Calculated properties

* wurtzite GaN (P63mc), Fe on Ga's site next to S on N's site, charge +1, spin 5/2, about C3v symmetry, nucleus: S with 3 Ga at 2.26 Å and 1 Fe at 2.29 Å, part of the defect, 2.29 Å from the atom with the most spin: hybrid DFT (HSE06) ³³S quadrupolar coupling constant CQ 0.90 MHz, asymmetry parameter of the electric-field-gradient (EFG) tensor 0.00, Voronoi spin population of the atom 0.122 electrons, s-orbital spin population in the atom's PAW sphere 0.012 electrons, p-projected spin magnetization within the atom's PAW sphere 0.069 electrons, atomic d spin population ρd (PAW sphere) 0.004 electrons
* YAl3N4 (Cm), Pd_Y defect, ordered alloy, elemental reference states for all atomic chemical potentials: hybrid DFT (HSE06) (remark: a hybrid suits this metal reservoir poorly; not checked against measurements) ΔHf (EF = E_VBM + Eg/2) 5.46 eV, most stable charge state with the Fermi level at midgap -1 e, formation energy (charge +3, Fermi level at VBM) 3.37 eV, formation energy (charge +1, Fermi level at VBM) 4.34 eV, formation energy (charge 0, Fermi level at VBM) 5.51 eV, formation energy (charge -1, Fermi level at VBM) 7.33 eV
* O vacancy near the interface of amorphous Al2O3 on one-layer MoS2, 3.8 Å from interface 2 in a-Al2O3, coordinated by 3 Al: TASK (remark: one site in one model; one charge is only metastable; a nearby site is lower; a lower state of another sort isn't counted; not converged with the cell's size; a lower structure may be missing; the same calculation in HSE06 missed its lab check) thermodynamic charge transition level ε(+2/+1) relative to the valence band maximum of monolayer MoS2 1.93 eV
* a-InGaO (In:Ga = 1:2), O atom (bonded to 2 In and 2 Ga; 2.78 Å from the defect) at an O vacancy holding two H (charge +2; as one H on metal and a hydroxyl; the missing O was bonded to 3 Ga; nearest metals Ga at 2.0 Å, Ga at 2.1 Å, Ga at 2.3 Å, Ga at 2.8 Å and Ga at 3.1 Å): LAK on r²SCAN geometries (remark: such values missed their lab check; a learned potential made the glass) ¹⁷O C_Q 1.79 MHz
* PtAl2 (Fm-3m), Ca on Al's site: DFT (r2SCAN) Ca Bader charge 1.29 e, magnetic moment on the Ca atom 0 μB, relaxation volume 13.3 Å^3, minimum Ca-Pt distance 2.72 Å, minimum Ca-Al distance 3.07 Å
* Cl-passivated Ge(111) slab, one Cl per top Ge atom, with 4.8 Cl per square nanometre adsorbed on it, removal of one surface atom as GeCl4(g), cell area 1.25 nm²: HSE06//r²SCAN+rVV10 (remark: not checked against measurements; a rebuilt layer, which a real surface needn't reach; an upper bound) ΔE_rem (minimum over sites found, any ligands supplied by the surface) 1.81 eV
* reaction Si2H6* → 2 SiH3* on Ir(111) precovered with 2.5 Me-amd per nm², 1.61 nm² cell, Me-amd: N,N'-dimethylacetamidinate: harmonic transition-state theory on optB88-vdW//rev-vdW-DF2 (remark: the same calculation in rev-vdW-DF2 missed its lab check on clean surfaces' barriers; it may split as it lands; the path may rise further; only an estimate, as no saddle converged) log10 of the rate constant of the forward reaction in s⁻¹ at 200 °C 4.2, log10 of the rate constant of the forward reaction in s⁻¹ at 300 °C 5.4, log10 of the rate constant of the forward reaction in s⁻¹ at 400 °C 6.2
* a-GaZnO (Ga:Zn = 2:1), O atom (bonded to 2 Ga and 1 Zn at 1.80 to 1.99 Å), pristine, quenched model 6: r²SCAN with semicore states (remark: such values missed their lab check; a learned potential made the glass) ¹⁷O C_Q 4.66 MHz
* pristine Cu(100), surface Cu atom (bonded to 8 Cu, and to N of the adsorbate; level with the adsorbate-free surface's top heavy atom; one of 4 alike) beside reacted NF3 (split into FN (on Cu) and 2 × F (on Cu)), adsorption density 0.99 nm⁻²: r²SCAN ΔSCF on r²SCAN+rVV10 geometries (remark: its lab check passed, but had no case like this; other products may be lower) binding energy of the Cu 2p3/2 photoemission line (zero at the Fermi level, calibrated using one measured line) 932.49 eV, Cu 2p3/2 relative binding energy (substrate line set to zero) -0.31 eV, Cu 2p3/2 initial-state shift vs. the substrate line -0.36 eV, relaxation contribution to the Cu 2p3/2 chemical shift with respect to the substrate peak 0.05 eV
* surface-hydroxylated m-ZrO2(-111) (4.5 OH_br/nm²), Cl atom (bonded to Si, and to Zr of the surface; one of 2 alike) of intact adsorbed SiCl4, adsorption density 0.75 nm⁻²: r²SCAN ΔSCF on r²SCAN+rVV10 geometries (remark: its lab check passed, but had no case like this; partly dissociated, with a bond stretched by over 18%; a bond of the surface opens) Cl 2p3/2 core-level binding energy (CLBE, from the surface's pre-adsorption vacuum level, aligned to one measured peak) 203.27 eV
* bare W(110) surface, band of the symmetric C-H stretch of CH2 bonded to C and S (one mode per cell) at the reacting site after the step EtSH → SEt* + H* (EtSH dissociates at a bond to H), simulation cell of 1.1 nm²: rev-vdW-DF2 (remark: the product may have lower forms) average interatomic distance in the bonds that stretch 1.101 Å
* HfZrO4 (Pc), Al on Zr's site next to interstitial H, net spin 1 μB at charge +1 and 0 μB at charge 0: DD-r²SCAN (remark: the same atoms are lower as another defect) mass-weighted structural difference ΔQ = (Σ mi ΔR_i²)^½ between charge states +1 and 0 3.04 amu^½ Å, ΔR_max between charge states +1 and 0 0.29 Å
* amorphous InGaZnO4 of low density (5.53 g/cm³), O atom (neighbours In at 2.04 Å (which has 4 O), In at 2.13 Å (5 O), In at 2.16 Å (6 O)), defect-free, quenched sample 7, 1 eV broadening, energy scale calibrated to ZnO's measured peak: r²SCAN with a full core hole (remark: such values missed their lab check; a learned potential made the glass) location of the 5th of 6 maxima in the O K-edge absorption cross-section 543.3 eV, location of the 6th of 6 maxima in the O K-edge absorption cross-section 546.5 eV
* bare (110) face of In0.5Ga0.5As, surface In atom (bonded to 3 As, and to O of the adsorbate; 0.5 Å below the adsorbate-free surface's top heavy atom) beside intact adsorbed O2, adsorption density 0.69 nm⁻²: r²SCAN ΔSCF on r²SCAN+rVV10 geometries (remark: its lab check passed, but had no case like this; the alloy is an ordered stand-in; its calibration, in a metal, may not carry over; a bond of the surface opens) In 3d5/2 core-level binding energy (CLBE, from the surface's pre-adsorption vacuum level, aligned to one measured peak) 449.26 eV
* bare Al(111), band of the C-H stretch of CH3 bonded to N (mixed with the antisymmetric C-H stretch of CH3 bonded to N; the higher in wavenumber of 2 such; 2 modes per cell) at the reacting site after the step SiMe3(NMe2) → SiMe3* + NMe2*, 1.1 nm² cell: rev-vdW-DF2 (remark: not checked against measurements; the product may have lower forms) absolute IR intensity A per cell (E-field perpendicular to the surface) 34 km/mol
* HfSiO4 (I41/amd), (P_Si–V_Hf) defect complex, charge state 0, total spin 1/2, approximate point group C1: hybrid DFT (HSE06) (remark: this charge is never the stable one) total spin-up minus spin-down population of the Hf atoms -0.01 electrons, total spin-up minus spin-down population of the O atoms 1.01 electrons, total spin-up minus spin-down population of the P atoms 0.00 electrons, total spin-up minus spin-down population of the Si atoms -0.01 electrons
* the reaction SiH4* + I* → SiH3* + HI* on Si-terminated TaSi2(10-12) precovered with 6.5 I per nm², 1.53 nm² cell: optB88-vdW//rev-vdW-DF2 (remark: the same calculation in rev-vdW-DF2 missed its lab check on clean surfaces' barriers; the surface itself rearranges; an adsorbed state may be short-lived; the layer rearranges into a higher form than its reference, and a lower one may exist; the barrier may be far too high, as the path may not begin at the reactant's lowest pose; the search may have missed a lower arrangement of the layer) reverse Ea relative to isolated adsorbed products 0.72 eV
* SiCl3F* → SiCl2F* + Cl* on the Ni/Si-terminated NiSi(010) surface (lattice parameters b < a < c): harmonic transition-state theory on rev-vdW-DF2 (remark: this method missed its lab check on barriers) log10 of the rate constant of the forward reaction in s⁻¹ at 200 °C 5.8, log10 of the rate constant of the forward reaction in s⁻¹ at 300 °C 6.9, log10 of the rate constant of the forward reaction in s⁻¹ at 400 °C 7.7, log10 kb (s⁻¹ per site, unit coverages) at 300 °C -3.0, log10 of the reaction probability per incident gas molecule at 300 °C -6.3
* outward diffusion of H at the stepped Rh(211) surface, the most weakly bound atom of an adsorbed layer of 15.5 H atoms/nm² (11 per cell), with the others left on the surface, from its most stable site 2.15 to 4.3 Å deep to that up to 2.15 Å deep: BEEF-vdW on rescaled rev-vdW-DF2 geometries (remark: not checked against measurements) effective barrier for the overall process, ZPE not included 0.34 eV
* the reaction H2O* + O* → 2 OH* on Si/Ti-terminated Ti5Si3(0001): harmonic transition-state theory on r²SCAN+rVV10//rev-vdW-DF2 (remark: the same calculation in rev-vdW-DF2 missed its lab check on barriers; run without spin, with rev-vdW-DF2's change with spin added; the program warned about an electronic state; the barrier may be too low, as DFT didn't follow the whole path) log10 kb (s⁻¹ per site, unit coverages) at 300 °C 2.4
* diffusion of the interstitial O along the Σ3 (111)[1-10] symmetric tilt grain boundary in fluorite NiSi2: DFT (r2SCAN) (remark: not checked against measurements) E_seg relative to the same defect in bulk NiSi2 (negative = bound) -1.71 eV
* amorphous InGaZnO_x (In/Ga/Zn molar ratio 4/2/3), O atom (bonded to 1 In and 2 Ga; 3.34 Å from the defect) at an O vacancy holding one H (charge -1; as H on metal; the missing O was bonded to 2 In and 2 Zn; nearest metals In at 1.7 Å, In at 2.1 Å, Zn at 2.3 Å, Zn at 2.3 Å and In at 3.2 Å): DFT (r2SCAN) (remark: not checked against measurements; a learned potential made the glass; metals trap two of the electrons, and in HSE06 such forms are almost never as stable as charge +1; without the cell's charged background, about 0.2 eV higher per unit of positive charge; with the core hole its sign may differ) initial-state O 1s binding energy relative to the average for oxygen in the defect-free film 0.25 eV, O 1s BE shift (initial state only, same atom, defective minus pristine) 0.03 eV
* amorphous Ga-Zn oxide (Ga:Zn = 1:2), Zn atom (neighbours O at 1.83, 1.85 and 1.94 Å; nearest metal Zn at 2.86 Å; 2.7 Å from the defect) at an O vacancy (charge +2; the missing O was bonded to 1 Ga and 3 Zn; nearest metals Zn at 2.3 Å, Zn at 2.4 Å, Zn at 2.7 Å, Ga at 3.0 Å and Ga at 3.5 Å): LAK ΔSCF on r²SCAN geometries (remark: not checked against measurements; a learned potential made the glass; without the cell's charged background, about 0.2 eV higher per unit of positive charge) core-electron binding energy shift ΔCEBE of Zn 2p from the Zn mean in the defect-free film 0.81 eV
* beta-Ga2O3 (C2/m), (Cl_O–Mg_Ga) defect complex, charge 0, on the Ga site with 6 O at 1.94 to 2.07 Å and the O site with 3 Ga at 1.84 to 1.94 Å, atom: Mg with 5 O at 1.96 to 2.14 Å and 1 Cl at 2.40 Å, part of the defect: r²SCAN ΔSCF (remark: such values missed their lab check, which had only other elements; the frozen core may make Mg's shifts 10 to 20% too large) Mg 2p core-level binding energy shift relative to substitutional Mg on the Ga site in charge state -1 0.66 eV, initial-state component of the Mg 2p XPS chemical shift, referenced to magnesium substituting for gallium in the -1 charge state 0.73 eV, final-state component of the Mg 2p CLS (vs. Mg_Ga with q = -1) -0.07 eV